| Formula | Symmetry | Case | Method | Remark | Result | measured |
|---|---|---|---|---|---|---|
| wurtzite BeS | P63mc, #186 | - | r2SCAN meta-GGA | - | energy of formation -1.22 eV per atom | BeS (F-43m): formation enthalpy -233.9 kJ/mol (298 K) |
| MnFe2CoGe2 | P3m1, #156 | - | DFT (PBE) | - | density of states within about 0.2 eV of the Fermi level 0.623 states/eV per atom; spin polarisation near the Fermi level 68.33 %; largest spin moment on one atom 3.072 μB | - |
| Ca2H3PO6 | P-62m | +1.2% uniaxial strain along [0001] | DFT (PBEsol) | doubtful | hole mass (harmonic mean over directions) 1.363 m_e | - |
| CoAl3 | R-3m | - | AM05 | - | density of states within about 0.2 eV of the Fermi level 0.529 states/eV per atom; mean Fermi velocity 4.809 10⁵ m/s; spin polarisation near the Fermi level -16.15 %; largest spin moment on one atom 0.401 μB | - |